PET-OMAD-S (machine-learned potential) run on SrAu2SiSe4 (I222), (100) surface, 6.6 Å film finished: surface energy = 0.3 J/m²
PBEsol+SOC run on intermetallic Fe3Ni (R-3m), (0001) surface, 5.7 Å film (remark: doubtful: it includes the strain energy of another functional's geometry) finished: surface energy = 2.8 J/m²
PET-MAD-S 1.6 (machine-learned potential) run on intermetallic NbWMo (C2/m), (001) surface, 9.0 Å film finished: surface energy = 3.2 J/m²
PET-OMat-S (machine-learned potential) run on intermetallic Pt2Cu5 (C2/c), (001) surface, 6.8 Å film finished: surface energy = 1.9 J/m²
GGA-PBEsol run on intermetallic RhPd2Cu5 (I4/mmm), (100) surface, 9.5 Å film finished: surface energy = 1.9 J/m²
vdW-DF3-opt1 run on intermetallic TaW2Mo (Imm2), (010) surface, 4.5 Å film (remark: doubtful: it includes the strain energy of another functional's geometry) finished: surface energy = 3.2 J/m²
GGA-PBEsol run on Pd3Ag2S (P4132), (001) surface, 7.2 Å film finished: surface energy = 1.1 J/m²
HSE06 run on RbLi2BiCl6 (rubidium lithium bismuth chloride) (R-3), (11-20) surface, 13.1 Å film (remark: doubtful: it includes the strain energy of another functional's geometry) finished: surface energy = 0.2 J/m²
r²SCAN run on Pt7Ag4 (C2/m), (001) surface, 13.4 Å film finished: surface energy = 1.6 J/m²
r2SCAN+D3(BJ)-ATM run on intermetallic Sr3Au2Sn2 (C2/m), (001) surface, 7.6 Å film finished: surface energy = 0.8 J/m²
r2SCAN+SOC run on Mg3Au2Ag2 (R-3m), (11-20) surface, 9.2 Å film (remark: doubtful: it includes the strain energy of another functional's geometry) finished: surface energy = 1.0 J/m²
rev-vdW-DF2 run on RuPdGeSi (Pmn2_1), (010) surface, 11.3 Å film (remark: doubtful: it includes the strain energy of another functional's geometry) finished: surface energy = 2.2 J/m²
PET-OMat-S (machine-learned potential) run on Ru2CoNi3 (P3m1), (11-20) surface, 5.2 Å film finished: surface energy = 2.5 J/m²
GGA-PBEsol run on intermetallic La2Pt3NiIn2 (P3m1), (11-20) surface, 4.6 Å film finished: surface energy = 1.1 J/m²
r²SCAN run on HfRuSi (hafnium ruthenium silicide) (Pnma), (100) surface, 9.5 Å film finished: surface energy = 2.8 J/m²
r²SCAN run on TiTa (P4/nmm), (001) surface, 12.9 Å film finished: surface energy = 1.6 J/m²
r²SCAN run on Ba2AuCuAs2 (P-6m2), (11-20) surface, 4.4 Å film finished: surface energy = 0.7 J/m²
GGA-PBEsol run on ordered Ga0.8Al0.2P (R3m), (11-20) surface, 3.8 Å film finished: surface energy = 0.7 J/m²
r²SCAN run on inverse trirutile Cr2WO6, (100) surface, 4.6 Å film (remark: not the ground state) finished: surface energy = 1.4 J/m²
HSE06 run on intermetallic LaPd2Au (Pmma), (001) surface, 6.8 Å film (remark: doubtful: it includes the strain energy of another functional's geometry) finished: surface energy = 1.0 J/m²
r²SCAN run on BaCaGe (barium calcium germanide) (Pnma), (100) surface, 8.5 Å film finished: surface energy = 0.9 J/m²
MACE-MPA-0 (machine-learned potential) run on intermetallic CoPtCu2 (I-4m2), (100) surface, 7.4 Å film finished: surface energy = 1.6 J/m²
HSE06 run on Cs2MgCl4 (cesium magnesium chloride) (I4/mmm), (001) surface, 8.4 Å film finished: surface energy = 0.1 J/m²
PET-OMat-S (machine-learned potential) run on CaHgBr2 (R-3m), (11-20) surface, 10.4 Å film finished: surface energy = 0.2 J/m²
r²SCAN run on BaNiGe (Pnma), (100) surface, 8.8 Å film finished: surface energy = 0.8 J/m²
PET-OMat-S (machine-learned potential) run on Cs3BP2 (C2/c), (110) surface, 13.2 Å film finished: surface energy = 0.1 J/m²
N12 run on pyrite-type GeN2 (Pa-3), (001) surface, 7.0 Å film finished: surface energy = 1.7 J/m²
GGA-PBEsol run on BaIrPdO6 (barium iridium palladium oxide) (P312), (11-20) surface, 7.8 Å film finished: surface energy = 1.0 J/m²
HISS run on intermetallic CoPt2 (P-62m), (10-10) surface, 12.6 Å film (remark: doubtful: it includes the strain energy of another functional's geometry) finished: surface energy = 0.7 J/m²
rev-vdW-DF2 run on HfTiAsP (P-3m1), (11-20) surface, 3.6 Å film (remark: doubtful: it includes the strain energy of another functional's geometry) finished: surface energy = 1.5 J/m²
PET-MAD-S 1.6 (machine-learned potential) run on intermetallic LaAu (Pnma), (001) surface, 5.9 Å film finished: surface energy = 1.0 J/m²
r2SCAN+rVV10+SOC run on Mg2Pb2SnS5 (magnesium lead tin sulfide) (R3m), (11-20) surface, 3.9 Å film (remark: doubtful: it includes the strain energy of another functional's geometry) finished: surface energy = 0.3 J/m²